First-principles data

| formula | space group | method | formation enthalpy [eV/atom] |
|---|---|---|---|
| Sr15SnNb8O24N8 | Cm, #8 | DFT-r2SCAN | -2.62 |
| PtCrSbO6 | P4_2nm, #102 | r2SCAN+U | -1.57 |
| MnVTe3 | P21/m | r2SCAN+rVV10 | -0.52 |
| Li4Ba3Bi4 | Immm | r2SCAN+rVV10 | -0.95 |